r²SCAN predicts that GaInLa2O6 (P2_1/c, #14) has a highest lattice vibrational frequency of 651 cm-1, a mean vibrational frequency of 298 cm-1, a Debye temperature from the mean lattice vibrational frequency of 571 K, a widest phononic band gap of 23 cm-1, a ZPVE of 55.4 meV/atom and a cv at 298 K of 0.367 J/(g K). r²SCAN predicts that ScAu2Al (Fm-3m) has a highest lattice vibrational frequency of 264 cm-1, a mean vibrational frequency of 131 cm-1, a Debye temperature from the mean lattice vibrational frequency of 251 K, a widest phononic band gap of 80 cm-1, a ZPVE of 24.3 meV/atom and a cv at 298 K of 0.205 J/(g K). r²SCAN+rVV10 predicts that Ba2MnAlS5 (Cmc21) (remark: has imaginary modes; may be too low, without LO-TO splitting) has a highest lattice vibrational frequency of 497 cm-1. r²SCAN gives AuO3Sb (C2/m, #12) (remark: may be too low, without LO-TO splitting) a highest lattice vibrational frequency of 721 cm-1. r²SCAN gives gamma-disodium molybdate a highest lattice vibrational frequency of 922 cm-1, a mean vibrational frequency of 327 cm-1, a Debye temperature from the mean lattice vibrational frequency of 627 K, a widest phononic band gap of 429 cm-1, a ZPVE of 60.8 meV/atom and a cv at 298 K of 0.669 J/(g K). r²SCAN+U+rVV10 predicts that Br6MnRb4 (R-3c, #167) has a highest lattice vibrational frequency of 173 cm-1, a highest zone-centre LO frequency of 173 cm-1, a mean vibrational frequency of 87 cm-1, a Debye temperature from the mean lattice vibrational frequency of 166 K, a widest phononic band gap of 6 cm-1 and a ZPVE of 16.1 meV/atom. r²SCAN predicts that AuBaFSe (Cmme, #67) has a highest lattice vibrational frequency of 318 cm-1, a highest zone-centre LO frequency of 318 cm-1, a mean vibrational frequency of 130 cm-1, a Debye temperature from the mean lattice vibrational frequency of 249 K, a widest phononic band gap of 28 cm-1 and a ZPVE of 24.2 meV/atom. r²SCAN gives Co2C (Pnnm) a highest lattice vibrational frequency of 756 cm-1, a mean vibrational frequency of 351 cm-1, a Debye temperature from the mean lattice vibrational frequency of 672 K, a widest phononic band gap of 61 cm-1, a ZPVE of 65.2 meV/atom and a cv at 298 K of 0.445 J/(g K). r²SCAN predicts that Al2SiO4F2 (Pnma) has a highest lattice vibrational frequency of 1052 cm-1, a highest zone-centre LO frequency of 1052 cm-1, a mean vibrational frequency of 499 cm-1, a Debye temperature from the mean lattice vibrational frequency of 958 K, a widest phononic band gap of 132 cm-1 and a ZPVE of 92.8 meV/atom. r²SCAN gives KLaO2 (R-3m) a highest lattice vibrational frequency of 490 cm-1, a highest zone-centre LO frequency of 490 cm-1, a mean vibrational frequency of 215 cm-1, a Debye temperature from the mean lattice vibrational frequency of 412 K, a widest phononic band gap of 0 cm-1 and a ZPVE of 40.0 meV/atom. r²SCAN predicts that Cs2F7Pa (C2/c, #15) has a highest lattice vibrational frequency of 540 cm-1, a mean vibrational frequency of 207 cm-1, a Debye temperature from the mean lattice vibrational frequency of 398 K, a widest phononic band gap of 22 cm-1, a ZPVE of 38.5 meV/atom and a cv at 298 K of 0.355 J/(g K). r²SCAN gives BaNd2ZnO5 (I4/mcm) a highest lattice vibrational frequency of 673 cm-1, a highest zone-centre LO frequency of 657 cm-1, a mean vibrational frequency of 261 cm-1, a Debye temperature from the mean lattice vibrational frequency of 500 K, a widest phononic band gap of 59 cm-1 and a ZPVE of 48.5 meV/atom. r²SCAN gives rhodium monosilicide (RhSi) (P2_1/c, #14) (remark: may be too low, without LO-TO splitting) a highest lattice vibrational frequency of 463 cm-1. r²SCAN gives Sn2Y (Cmcm, #63) a highest lattice vibrational frequency of 184 cm-1, a mean vibrational frequency of 111 cm-1, a Debye temperature from the mean lattice vibrational frequency of 213 K, a widest phononic band gap of 0 cm-1, a ZPVE of 20.7 meV/atom and a cv at 298 K of 0.223 J/(g K). r²SCAN predicts that AlMgO5P (P2_1/c, #14) has a highest lattice vibrational frequency of 1247 cm-1, a highest zone-centre LO frequency of 1247 cm-1, a mean vibrational frequency of 514 cm-1, a Debye temperature from the mean lattice vibrational frequency of 986 K, a widest phononic band gap of 118 cm-1 and a ZPVE of 95.6 meV/atom. r²SCAN predicts that IrO12Sr4Ti3 (P4/m, #83) (remark: may be too low, without LO-TO splitting) has a highest lattice vibrational frequency of 831 cm-1. r²SCAN gives AgSTl (Pnma, #62) a highest lattice vibrational frequency of 279 cm-1, a mean vibrational frequency of 101 cm-1, a Debye temperature from the mean lattice vibrational frequency of 193 K, a widest phononic band gap of 39 cm-1, a ZPVE of 18.7 meV/atom and a cv at 298 K of 0.210 J/(g K). r²SCAN gives A15 SnTa3 a highest lattice vibrational frequency of 202 cm-1, a mean vibrational frequency of 127 cm-1, a Debye temperature from the mean lattice vibrational frequency of 243 K, a widest phononic band gap of 0 cm-1, a ZPVE of 23.5 meV/atom and a cv at 298 K of 0.146 J/(g K). r²SCAN+rVV10 predicts that Al2GaTe3 (C2/m, #12) has a highest lattice vibrational frequency of 422 cm-1, a mean vibrational frequency of 168 cm-1, a Debye temperature from the mean lattice vibrational frequency of 322 K, a widest phononic band gap of 40 cm-1, a ZPVE of 31.3 meV/atom and a cv at 298 K of 0.275 J/(g K). r²SCAN predicts that GeRhTa (Pnma, #62) (remark: may be too low, without LO-TO splitting) has a highest lattice vibrational frequency of 297 cm-1. r²SCAN+rVV10 predicts that Cl8K2Mg3 (C2/m, #12) has a highest lattice vibrational frequency of 380 cm-1, a highest zone-centre LO frequency of 380 cm-1, a mean vibrational frequency of 174 cm-1, a Debye temperature from the mean lattice vibrational frequency of 334 K, a widest phononic band gap of 0 cm-1 and a ZPVE of 32.4 meV/atom. r²SCAN+U gives Cr2O5V (I4_1/amd, #141) a highest lattice vibrational frequency of 885 cm-1, a mean vibrational frequency of 407 cm-1, a Debye temperature from the mean lattice vibrational frequency of 782 K, a widest phononic band gap of 136 cm-1, a ZPVE of 75.8 meV/atom and a cv at 298 K of 0.613 J/(g K). r²SCAN gives trisodium antimonate (Na3SbO4) (P2/c, #13) a highest lattice vibrational frequency of 682 cm-1, a highest zone-centre LO frequency of 682 cm-1, a mean vibrational frequency of 325 cm-1, a Debye temperature from the mean lattice vibrational frequency of 623 K, a widest phononic band gap of 0 cm-1 and a ZPVE of 60.4 meV/atom. r²SCAN gives CaLa2O6Sn (R-3, #148) a highest lattice vibrational frequency of 659 cm-1, a mean vibrational frequency of 298 cm-1, a Debye temperature from the mean lattice vibrational frequency of 571 K, a widest phononic band gap of 9 cm-1, a ZPVE of 55.3 meV/atom and a cv at 298 K of 0.383 J/(g K). r²SCAN+U predicts that FeVAsO6 (P42nm) has a highest lattice vibrational frequency of 810 cm-1, a mean vibrational frequency of 418 cm-1, a Debye temperature from the mean lattice vibrational frequency of 802 K, a widest phononic band gap of 0 cm-1, a ZPVE of 77.7 meV/atom and a cv at 298 K of 0.574 J/(g K). r²SCAN+rVV10 gives C6H4LiNO3 (C2/c, #15) a highest lattice vibrational frequency of 3223 cm-1, a mean vibrational frequency of 979 cm-1, a Debye temperature from the mean lattice vibrational frequency of 1877 K, a widest phononic band gap of 1478 cm-1, a ZPVE of 182.0 meV/atom and a cv at 298 K of 1.08 J/(g K). r²SCAN predicts that ZnSiAs2 (R3m) (remark: may be too low, without LO-TO splitting) has a highest lattice vibrational frequency of 440 cm-1. r²SCAN gives Al3Pt5 (Pbam, #55) a highest lattice vibrational frequency of 368 cm-1, a mean vibrational frequency of 169 cm-1, a Debye temperature from the mean lattice vibrational frequency of 324 K, a widest phononic band gap of 9 cm-1, a ZPVE of 31.4 meV/atom and a cv at 298 K of 0.176 J/(g K). r²SCAN+U predicts that CaMnGeO4 (Pnma) has a highest lattice vibrational frequency of 804 cm-1, a highest zone-centre LO frequency of 804 cm-1, a mean vibrational frequency of 347 cm-1, a Debye temperature from the mean lattice vibrational frequency of 666 K, a widest phononic band gap of 148 cm-1 and a ZPVE of 64.6 meV/atom. r²SCAN+U predicts that O4TiV (Cm, #8) has a highest lattice vibrational frequency of 893 cm-1, a highest zone-centre LO frequency of 863 cm-1, a mean vibrational frequency of 400 cm-1, a Debye temperature from the mean lattice vibrational frequency of 768 K, a widest phononic band gap of 0 cm-1 and a ZPVE of 74.4 meV/atom. r²SCAN gives Al2GeO (I-42d, #122) (remark: has imaginary modes; may be too low, without LO-TO splitting) a highest lattice vibrational frequency of 499 cm-1. In the lab, Ti3AlC2 (P63/mmc) shows a Debye temperature of 765 K (312 MAX phase, calorimetric). r²SCAN gives Ti3AlC2 (P63/mmc) a highest lattice vibrational frequency of 709 cm-1, a mean vibrational frequency of 388 cm-1, a Debye temperature from the mean lattice vibrational frequency of 744 K, a widest phononic band gap of 134 cm-1, a ZPVE of 72.1 meV/atom and a cv at 298 K of 0.570 J/(g K).